First-principles data

| Formula | Case | Functional | Remark | Change in adsorption energy from the clean surface (positive if weaker) [eV] |
|---|---|---|---|---|
| (CH3)3CNH2 on Ru(0001) precovered with C(CH2)3 (trimethylenemethane) at 2.9 per nm² | 1.02 nm² cell, tmm: trimethylenemethane | RPBE//rev-vdW-DF2 | the same calculation in rev-vdW-DF2 missed its lab check on clean surfaces; it binds differently on the clean surface | 0.44 |
| MoCp2Cl2 adsorbed on Mo(110) precovered with 24.0 B per nm² | lateral cell area: 1.75 nm² | rev-vdW-DF2 | this method missed its lab check on clean surfaces; an adsorbed state may be short-lived; it may split as it lands; the search may have missed a lower arrangement of the layer; the clean surface was searched harder than the layer; it binds differently on the clean surface | 1.26 |
| CH3 adsorbed on the (111) surface of Rh precovered with 2.5 Me-amd per nm² | 1.57 nm² cell, Me-amd: N,N'-dimethylacetamidinate | optB88-vdW//rev-vdW-DF2 | the same calculation in rev-vdW-DF2 missed its lab check on clean surfaces; the clean surface's cell may differ in width | 0.03 |